Computed values

LuRh3C in Pm-3m, (111) surface by r2SCAN+rVV10 => work function 4.8 eV
PrCo2Ge2 in I4/mmm, (103) facet, ISPIN = 1 by r²SCAN => work function 4.0 eV
Y2Sc3Rh2 in C2/c, (100) surface by r²SCAN => work function 2.8 eV
HfVGe in I4/mmm, (114) facet by r²SCAN => work function 4.0 eV
HoPdSn in Pnma, (010) surface by r²SCAN => work function 4.0 eV
PbTe2 in P-3m1, (10-10) facet by r2SCAN+rVV10 => work function 4.5 eV
Pd3Cd in I4/mmm, (112) facet by r²SCAN => work function 4.8 eV
SrMg5 in P6/mmm, (20-21) facet by r²SCAN => work function 3.3 eV
In3Se2S2 in R-3m, (0001) facet by r²SCAN => work function 4.0 eV
PaMnSi2 in Cmcm, (010) facet by r2SCAN+rVV10 => work function 4.8 eV
Sc2RuRh in Fm-3m, (110) facet by r2SCAN+rVV10 => work function 4.2 eV
HfZrTc2 in Fm-3m, (310) surface by r2SCAN+rVV10 => work function 3.8 eV
CaZn2Ga in Pnma, (001) surface by r²SCAN => work function 2.8 eV
Sr2Rh3Zn in R-3m, (0001) surface by r²SCAN => work function 2.1 eV
ScCuGa5 in P4/mmm, (111) facet by r²SCAN => work function 4.2 eV
Zr5Pt3 in P6_3/mcm, (11-22) facet by r²SCAN => work function 3.7 eV
Pd5AuIn3 in P63/mcm, (21-30) surface by r²SCAN => work function 4.5 eV
Ir2Si in Pnma, (001) surface by GGA-PBEsol => work function 5.1 eV
Ta2Cu in I4/mcm, (112) facet by r²SCAN => work function 4.3 eV
NaHgGe in P21/c, (11-1) surface by LDA => work function 3.9 eV
Th5Ge4Se in Immm, (010) facet by r2SCAN+rVV10 => work function 3.5 eV
YPt5 in P6/mmm, (11-20) facet by r²SCAN => work function 5.0 eV
Zr4TiN5 in I4/m, (310) surface by r²SCAN => work function 2.2 eV
ScIr2In in P4/mmm, (101) facet by r²SCAN => work function 4.2 eV
Ac2BiO2 in I4/mmm, (103) facet by r²SCAN => work function 2.6 eV
Y2ZrCo2 in Immm, (001) surface by r²SCAN => work function 2.5 eV
Tb6CoBi2 in P-62m, (10-10) facet by r²SCAN => work function 3.1 eV
Ni3B in Pnma, (111) facet, ISPIN = 1 by r2SCAN+rVV10 => work function 4.8 eV
MgPd6Sn in P4/mmm, (101) facet by r²SCAN => work function 4.5 eV
CaGa5 in P6/mmm, (11-21) facet by LDA => work function 4.2 eV
Rh2Si in I4/mcm, (312) facet by r²SCAN => work function 5.0 eV
CoSi4 in I4/mmm, (100) surface, no spin by GGA-PBEsol => work function 4.7 eV